Simulation summary

Formula  System  Method  Remark  Result
aluminum nitride (AlN)  O_i, in the lowest-lying minimum on its diffusion path  DFT (PBEsol)  not checked against measurements  V_rel (q = 0) 9.3 Å^3
Ir(111), with a quarter layer of O in fcc hollows (2×2)  surface Ir atom (bonded to 9 Ir, and to Cl of the adsorbate; 1.2 Å below the adsorbate-free surface's top heavy atom) beside intact adsorbed AlMe2Cl, coverage 0.98 per nm²  r2SCAN+rVV10  at best metastable, as a reacted form is lower  shortest Ir–Ir bond length 2.72 Å; d_max(Ir–Ir) 2.74 Å; Ir–Cl bond length to the adsorbate 2.42 Å